Compound, System, Theory, Remark, Result
amorphous In-Zn mixed oxide with a molar In-to-Zn ratio of 5:1, "O atom (neighbours In at 2.14 Å (which has 5 O), In at 2.18 Å (6 O), In at 2.18 Å (6 O), In at 2.37 Å (6 O); 3.35 Å from the defect) at an O vacancy (charge +2; the missing O was bonded to 2 In and 1 Zn; nearest metals Zn at 2.1 Å, In at 2.5 Å, In at 2.5 Å, Zn at 2.6 Å and In at 3.4 Å), spectral broadening 1 eV, measured ZnO peak used as the energy calibration standard", LAK with a full core hole on r2SCAN geometries, not checked against measurements; a learned potential made the glass, peak cross-section of the O K-edge absorption (1st of 3 peaks) 0.96 Mb; peak cross-section of the O K-edge absorption (2nd of 3 peaks) 0.72 Mb; peak cross-section of the O K-edge absorption (3rd of 3 peaks) 0.35 Mb
amorphous InGaZnO4 of low density (5.24 g/cm³), "O atom (neighbours Ga at 1.81 Å (which has 4 O), Ga at 1.85 Å (4 O), In at 2.08 Å (5 O)), defect-free, quenched sample 5, 1 eV broadening, energy scale calibrated to ZnO's measured peak", r2SCAN with a full core hole, not checked against measurements; a learned potential made the glass, peak cross-section of the O K-edge absorption (1st of 3 peaks) 1.10 Mb; peak cross-section of the O K-edge absorption (2nd of 3 peaks) 1.11 Mb; peak cross-section of the O K-edge absorption (3rd of 3 peaks) 0.40 Mb
amorphous Ga-Zn mixed oxide with a molar Ga-to-Zn ratio of 5:1, "O atom (neighbours Ga at 1.75 Å (which has 4 O), Ga at 1.78 Å (4 O)), quenched structure 5, no defects, broadening of 1 eV, energy axis shifted so the ZnO peak matches experiment", LAK with a full core hole on r2SCAN geometries, not checked against measurements; a learned potential made the glass, peak cross-section of the O K-edge absorption (1st of 5 peaks) 0.93 Mb; peak cross-section of the O K-edge absorption (2nd of 5 peaks) 0.89 Mb; peak cross-section of the O K-edge absorption (3rd of 5 peaks) 0.48 Mb; peak cross-section of the O K-edge absorption (4th of 5 peaks) 0.47 Mb; peak cross-section of the O K-edge absorption (5th of 5 peaks) 0.40 Mb